Simulation summary

compound; space group; theory; r2SCAN band gap without spin-orbit coupling [eV]
orthorhombic MgPoO₃; #62; DFT-r2SCAN; 3.57
rhombohedral Al₂Ag₃F₉; #167; DFT-r2SCAN; 2.90
Ca3(SeO4)(TeO3)2; P21; DFT-r2SCAN; 4.27
trigonal Nb₃SeBr₃Cl₄; #156; DFT-r2SCAN; 0.99
Ge3Cl5F; Cm; DFT-r2SCAN; 3.26
tetragonal CdTlKF₄; #107; DFT-r2SCAN; 4.33
monoclinic Lu₂PbTe₄; #10; DFT-r2SCAN; 1.43
BaNbO2(AsO4); P21/c; DFT-r2SCAN; 4.14
tetragonal Rb₂TeI₂Br₄; #139; DFT-r2SCAN; 1.60
Li2Mo4O13; P-1; DFT-r2SCAN; 2.53
trigonal AlCaAtO₆; #163; DFT-r2SCAN; 1.91
rhombohedral Ba₇TiB₆O₁₈; #148; DFT-r2SCAN; 3.07
Ba8AgBi5; I-4; DFT-r2SCAN; 0.92
triclinic SnRb₂Te₂S; #2; DFT-r2SCAN; 1.91
Tl2AgF7; Cmmm; DFT-r2SCAN; 1.39
Mg2TiO4; P4122; DFT-r2SCAN; 3.97